First-principles data

According to r2SCAN meta-GGA, cubic Cu7AsS6 (P2_13) has an interband spacing to the next-higher band at the electron band edge of 1.41 eV, a minimum VB1–VB2 splitting over states near the VBM of 0.00 eV, a minimum eigenvalue of the hole effective-mass tensor of 6.34 m_e, an effective hole mass mh* along the direction of largest mass of 6.34 m_e, an energy separation between the VBM and the opposite-spin valence band edge of 0.00 eV and a vertical energy spacing from the valence band edge to the next band below of 0.02 eV.
At the HSE06 hybrid DFT level, rhombohedral Ba2NF (R-3m) shows a calculated lowest direct bandgap of 1.86 eV.